Simulation summary

## LaBrClI [Pm], shear strain of +1.12% between the [100] and [010] directions
HSE06 results
⟨dNN⟩: 3.076 Å
smallest first-neighbour distance of lanthanum: 2.930 Å
maximum distance from La to its first-shell neighbors: 3.541 Å

## In₂AlBAs₄ [Amm2], (001) in-plane biaxial strain of +2.25%, no out-of-plane cell relaxation
r2SCAN results
⟨dNN⟩: 2.364 Å
smallest first-neighbour distance of boron: 2.176 Å
maximum distance from B to its first-shell neighbors: 2.372 Å

## Ga₂SbB₂P₅ [Cm], cell parameters taken from Ga₂AlB₂P₅
PBEsol results
⟨dNN⟩: 2.102 Å
average Sb-site bond length (4 nearest neighbors): 2.581 Å

## Zn₂Ge₂P₂SbAs [P1], (001) in-plane biaxial strain of +2.4%, no out-of-plane cell relaxation
HSE06 results
⟨dNN⟩: 2.433 Å
smallest first-neighbour distance of zinc: 2.413 Å
maximum distance from Zn to its first-shell neighbors: 2.664 Å

## spinel cadmium aluminate, shear strain of +1.5% between the [110] and [001] directions
r2SCAN results
⟨dNN⟩: 1.961 Å
smallest first-neighbour distance of aluminum: 1.932 Å
maximum distance from Al to its first-shell neighbors: 1.947 Å

## NiO₂F₂ [P-1], cell parameters taken from PdO₂F₂
r²SCAN+rVV10 results
⟨dNN⟩: 1.637 Å
average Ni-site bond length (6 nearest neighbors): 1.976 Å

## LaCuP [P63/mmc], on the lattice of LaRhP
r2SCAN results
⟨dNN⟩: 2.645 Å
average Cu-site bond length (3 nearest neighbors): 2.378 Å

## vanadium monoselenide [P-6m2], cell parameters taken from TiSe
r2SCAN results
⟨dNN⟩: 2.601 Å
average V-site bond length (6 nearest neighbors): 2.601 Å

## Hf₃GeO₈ [C2/m], cell parameters taken from Ti₃GeO₈
r2SCAN results
⟨dNN⟩: 1.899 Å
average Hf-site bond length (6 nearest neighbors): 2.008 Å

## Mg₄ZnS₃Se₂ [R3m], (0001) in-plane biaxial strain of +1%, no out-of-plane cell relaxation
r2SCAN results
⟨dNN⟩: 2.455 Å
smallest first-neighbour distance of sulfur: 2.344 Å
maximum distance from S to its first-shell neighbors: 2.484 Å

## TiMoCo6 [P4/mmm], on the lattice of TiMoRu6
PBEsol results
remark: doubtful
⟨dNN⟩: 2.641 Å
average Co-site bond length (12 nearest neighbors): 2.694 Å

## Au₃Ag₂ [C2/m], (001) in-plane biaxial strain of +2.4%, no out-of-plane cell relaxation
r2SCAN results
⟨dNN⟩: 2.921 Å
smallest first-neighbour distance of silver: 2.939 Å
maximum distance from Ag to its first-shell neighbors: 2.981 Å